First-principles data

Formula & Case & Functional & Remark & Result \\
\hline
interstitial H near the orthorhombic HfO$_2$(100)/amorphous Al$_2$O$_3$ interface & within amorphous Al$_2$O$_3$, 0.2 Å off interface 1, attached to 1 O in charge state q = +1, to 2 Al in charge state q = -1 & HISS & one site in one model; a metastable level in HSE06; the H stays a proton, with its electrons on the stack's own atoms; its depth differs with its charge; the same calculation in HSE06 missed its lab check & trap energy above the o-HfO$_2$ valence band maximum, 0/-1 transition 3.23 eV \\
V_O near the orthorhombic HfO$_2$(100)/amorphous SiO$_2$ interface & layer: amorphous SiO$_2$, distance from interface 1: 0.6 Å, bonded atoms: 1 Hf + 1 Si & TASK & one site in one model; a metastable level in HSE06; the same calculation in HSE06 missed its lab check & trap energy above the o-HfO$_2$ valence band maximum, +2/+1 transition 4.05 eV; trap energy above the o-HfO$_2$ valence band maximum, +1/0 transition 2.20 eV; trap energy above the o-HfO$_2$ valence band maximum, 0/-1 transition 5.22 eV \\